B3LYP-D4/C-PCM run on first-order saddle point for water cleavage of the Sc-O bond of ScCl2(H2O)-OSc(OH)2(H2O) (a cluster model of Sc2O3) in the aqueous phase, 3 further explicit waters, in pure water, hydrolysis; at this point: Sc-O breaks finished: distance between the central Sc and the leaving O = 3.125 Å, imag. freq. (abs. value) = 77 cm⁻¹
B3LYP-D4/C-PCM run on third transition state in the aqueous cleavage of the Sc-O bond of ScCl2(H2O)-OSc(OH)2(H2O) (a cluster model of Sc2O3) by H2O2, with the O-O bond of H2O2 kept intact, 3 further explicit waters, etchant at 1 mol/L, a path on which the metal first binds the new group; at this point: Sc-O forms, Sc-O breaks and H transfer finished: distance between the central Sc and the leaving O = 2.854 Å, imag. freq. (abs. value) = 98 cm⁻¹, forming Sc–O bond distance = 2.218 Å, attack angle relative to the bond to the leaving group = 56 degrees
B3LYP-D4/C-PCM run on first intermediate along the aqueous pathway in which H2O2, its O-O bond kept, cleaves the Sc-O bond of Sc(OH)F(H2O)-OSc(OH)2(H2O) (Sc2O3 cluster), 3 further explicit waters, etchant at 1 mol/L, a path on which the metal first binds the new group; at this point: with the bond whole and a new group other than water on the metal finished: distance between the central Sc and the leaving O = 2.069 Å
B3LYP-D4/C-PCM run on the transition state in the aqueous cleavage of the Sc-O bond of Sc(OH)2(H2O)-OSc(OH)2(H2O) (a cluster model of Sc2O3) by OH⁻, 3 further explicit waters, etchant at 1 mol/L, hydrolysis; at this point: Sc-O breaks finished: distance between the central Sc and the leaving O = 3.141 Å, imag. freq. (abs. value) = 56 cm⁻¹